Calculated properties

Q: What does ωB97M(2)//PBE0-D3(BJ) give for the gas-phase reaction GeCl4 → GeCl3 + Cl?
A: The bond-breaking enthalpy at 298 K is 374.8 kJ/mol.

Q: What does ωB97M-V//PBE0-D3(BJ) give for the gas-phase reaction TaCl4(OEt) → TaCl4 + OEt (remark: not checked against measurements; unsure, as CCSD(T) disagrees)?
A: The bond-breaking enthalpy at 298 K is 379.0 kJ/mol, the Δ_rG (298 K, 1 bar) is 324 kJ/mol, the Δ_rG (500 K, 1 bar) is 285 kJ/mol and the Δ_rG (700 K, 1 bar) is 246 kJ/mol.

Task: estimate the ωB97M-V//PBE0-D3(BJ) result for the gas-phase reaction BiH2(SH) → BiH2 + SH (remark: not checked against measurements).
Answer: bond-breaking enthalpy at 298 K 223.1 kJ/mol, Δ_rG (298 K, 1 bar) 183 kJ/mol, Δ_rG (500 K, 1 bar) 155 kJ/mol and Δ_rG (700 K, 1 bar) 128 kJ/mol

Task: estimate the ωB97M-V//PBE0-D3(BJ) result for the gas-phase reaction AlH2(OH) → AlH2 + OH (remark: not checked against measurements).
Answer: bond-breaking enthalpy at 298 K 547.3 kJ/mol, Δ_rG (298 K, 1 bar) 504 kJ/mol, Δ_rG (500 K, 1 bar) 475 kJ/mol and Δ_rG (700 K, 1 bar) 446 kJ/mol

Task: estimate the ωB97M-V//PBE0-D3(BJ) result for the gas-phase reaction Zn(dmp)2 → Zn(dmp) + dmp (dmp: 3-dimethylaminopropyl) (remark: not checked against measurements).
Answer: bond-breaking enthalpy at 298 K 329.6 kJ/mol, Δ_rG (298 K, 1 bar) 260 kJ/mol, Δ_rG (500 K, 1 bar) 211 kJ/mol and Δ_rG (700 K, 1 bar) 162 kJ/mol

Q: What does ωB97M-V//PBE0-D3(BJ) give for the gas-phase reaction BHBr2 → BBr2 + H (remark: not checked against measurements)?
A: The bond-breaking enthalpy at 298 K is 439.0 kJ/mol, the Δ_rG (298 K, 1 bar) is 404 kJ/mol, the Δ_rG (500 K, 1 bar) is 380 kJ/mol and the Δ_rG (700 K, 1 bar) is 355 kJ/mol.

Task: estimate the ωB97M(2)//PBE0-D3(BJ) result for the gas-phase reaction Ti(C5Me5)(NMe2)3 → Ti(C5Me5)(NMe2)2 + NMe2 (remark: not checked against measurements).
Answer: bond-breaking enthalpy at 298 K 285.2 kJ/mol

Task: estimate the PBE0-D3(BJ) result for the gas-phase reaction AlMeCl2(NHMe2) → AlMeCl2 + HNMe2 (remark: this method missed its lab check).
Answer: bond-breaking enthalpy at 298 K 155.1 kJ/mol and ΔS of reaction at T = 298 K and p = 1 bar 169 J/(mol K)

Task: estimate the ωB97M-V//PBE0-D3(BJ) result for the gas-phase reaction LaCp2(SMe) → LaCp2 + SMe (remark: not checked against measurements).
Answer: bond-breaking enthalpy at 298 K 372.7 kJ/mol, Δ_rG (298 K, 1 bar) 330 kJ/mol, Δ_rG (500 K, 1 bar) 298 kJ/mol and Δ_rG (700 K, 1 bar) 267 kJ/mol

Q: What does ωB97M-V//PBE0-D3(BJ) give for the gas-phase reaction CrO → Cr + O (remark: not checked against measurements; unsure, as CCSD(T) disagrees)?
A: The bond-breaking enthalpy at 298 K is 408.4 kJ/mol, the Δ_rG (298 K, 1 bar) is 379 kJ/mol, the Δ_rG (500 K, 1 bar) is 359 kJ/mol and the Δ_rG (700 K, 1 bar) is 339 kJ/mol.

Task: estimate the CCSD(T)//PBE0-D3(BJ) result for the gas-phase reaction WF5(OMe) → WF5 + OMe (remark: not checked against measurements).
Answer: bond-breaking enthalpy at 298 K 389.3 kJ/mol

Q: What does ωB97M-V//PBE0-D3(BJ) give for the gas-phase reaction Ge(mmp)2 → Ge(mmp) + mmp (mmp: 1-methoxy-2-methyl-2-propoxo) (remark: not checked against measurements)?
A: The bond-breaking enthalpy at 298 K is 406.5 kJ/mol, the Δ_rG (298 K, 1 bar) is 339 kJ/mol, the Δ_rG (500 K, 1 bar) is 292 kJ/mol and the Δ_rG (700 K, 1 bar) is 245 kJ/mol.

Q: What does ωB97M-V//PBE0-D3(BJ) give for the gas-phase reaction WCl(OiPr)5 → W(OiPr)5 + Cl?
A: The bond-breaking enthalpy at 298 K is 329.6 kJ/mol, the Δ_rG (298 K, 1 bar) is 284 kJ/mol, the Δ_rG (500 K, 1 bar) is 253 kJ/mol and the Δ_rG (700 K, 1 bar) is 222 kJ/mol.

Q: What does PBE0-D3(BJ) give for the gas-phase reaction Ti(NMe2)3(OiPr) → Ti(NMe2)3 + OiPr (remark: not checked against measurements)?
A: The bond-breaking enthalpy at 298 K is 427.4 kJ/mol and the ΔS of reaction at T = 298 K and p = 1 bar is 178 J/(mol K).

Q: What does ωB97M(2)//PBE0-D3(BJ) give for the gas-phase reaction TePhCl → TeCl + Ph (remark: not checked against measurements; spin-orbit coupling is treated only roughly)?
A: The bond-breaking enthalpy at 298 K is 273.0 kJ/mol.

Q: What does r2SCAN-D4//PBE0-D3(BJ) give for the gas-phase reaction AlH3(NEtMe2) → AlH2(NEtMe2) + H (remark: not checked against measurements)?
A: The bond-breaking enthalpy at 298 K is 351.0 kJ/mol.

Task: estimate the ωB97M-V//PBE0-D3(BJ) result for the gas-phase reaction PCl2Br → PCl2 + Br.
Answer: bond-breaking enthalpy at 298 K 250.0 kJ/mol, Δ_rG (298 K, 1 bar) 211 kJ/mol, Δ_rG (500 K, 1 bar) 185 kJ/mol and Δ_rG (700 K, 1 bar) 159 kJ/mol

Task: estimate the ωB97M(2)//PBE0-D3(BJ) result for the gas-phase reaction GeMe3(NiPr2) → GeMe3 + NiPr2 (remark: not checked against measurements).
Answer: bond-breaking enthalpy at 298 K 311.6 kJ/mol

Task: estimate the ωB97M(2)//PBE0-D3(BJ) result for the gas-phase reaction ZnMe(OCH2CF3) → ZnMe + OCH2CF3 (remark: not checked against measurements).
Answer: bond-breaking enthalpy at 298 K 397.5 kJ/mol

Q: What does ωB97M(2)//PBE0-D3(BJ) give for the gas-phase reaction TiCl4 → TiCl3 + Cl?
A: The bond-breaking enthalpy at 298 K is 377.9 kJ/mol.

Q: What does ωB97M-V//PBE0-D3(BJ) give for the gas-phase reaction ZnHF → ZnF + H?
A: The bond-breaking enthalpy at 298 K is 343.5 kJ/mol, the Δ_rG (298 K, 1 bar) is 309 kJ/mol, the Δ_rG (500 K, 1 bar) is 286 kJ/mol and the Δ_rG (700 K, 1 bar) is 262 kJ/mol.

Q: What does ωB97M(2)//PBE0-D3(BJ) give for the gas-phase reaction TiCl4(OMe2) → TiCl4 + Me2O (remark: not checked against measurements)?
A: The bond-breaking enthalpy at 298 K is 41.3 kJ/mol.

Task: estimate the ωB97M-V//PBE0-D3(BJ) result for the gas-phase reaction AlMe2(NEt2) → AlMe2 + NEt2 (remark: not checked against measurements).
Answer: bond-breaking enthalpy at 298 K 399.0 kJ/mol, Δ_rG (298 K, 1 bar) 344 kJ/mol, Δ_rG (500 K, 1 bar) 305 kJ/mol and Δ_rG (700 K, 1 bar) 267 kJ/mol

Q: What does r2SCAN-D4//PBE0-D3(BJ) give for the gas-phase reaction SiF4(PH3) → SiF4 + PH3 (remark: not checked against measurements; a ligand is only loosely held)?
A: The bond-breaking enthalpy at 298 K is 3.8 kJ/mol.

Q: What does CCSD(T)//PBE0-D3(BJ) give for the gas-phase reaction B(NCO)3 → B(NCO)2 + NCO (remark: not checked against measurements)?
A: The bond-breaking enthalpy at 298 K is 548.1 kJ/mol.

Task: estimate the PBE0-D3(BJ) result for the gas-phase reaction TaCl5(py) → TaCl5 + pyridine (py: pyridine) (remark: not checked against measurements).
Answer: bond-breaking enthalpy at 298 K 116.6 kJ/mol and ΔS of reaction at T = 298 K and p = 1 bar 172 J/(mol K)

Q: What does PBE0-D3(BJ) give for the gas-phase reaction BiMe2(OiPr) → BiMe2 + OiPr (remark: not checked against measurements)?
A: The bond-breaking enthalpy at 298 K is 244.2 kJ/mol and the ΔS of reaction at T = 298 K and p = 1 bar is 174 J/(mol K).

Q: What does ωB97M(2)//PBE0-D3(BJ) give for the gas-phase reaction GeMe3(OCH2CF3) → GeMe3 + OCH2CF3 (remark: not checked against measurements)?
A: The bond-breaking enthalpy at 298 K is 414.6 kJ/mol.

Q: What does PBE0-D3(BJ) give for the gas-phase reaction CrO3 → CrO2 + O (remark: not checked against measurements)?
A: The bond-breaking enthalpy at 298 K is 385.2 kJ/mol and the ΔS of reaction at T = 298 K and p = 1 bar is 154 J/(mol K).

Q: What does PBE0-D3(BJ) give for the gas-phase reaction AsH2Et → AsH2 + Et?
A: The bond-breaking enthalpy at 298 K is 248.1 kJ/mol and the ΔS of reaction at T = 298 K and p = 1 bar is 178 J/(mol K).

Q: What does ωB97M-V//PBE0-D3(BJ) give for the gas-phase reaction Al(NMe2)(OH)2 → Al(OH)2 + NMe2 (remark: not checked against measurements)?
A: The bond-breaking enthalpy at 298 K is 391.4 kJ/mol, the Δ_rG (298 K, 1 bar) is 338 kJ/mol, the Δ_rG (500 K, 1 bar) is 302 kJ/mol and the Δ_rG (700 K, 1 bar) is 266 kJ/mol.

Q: What does ωB97M(2)//PBE0-D3(BJ) give for the gas-phase reaction MnI2 → MnI + I?
A: The bond-breaking enthalpy at 298 K is 311.4 kJ/mol.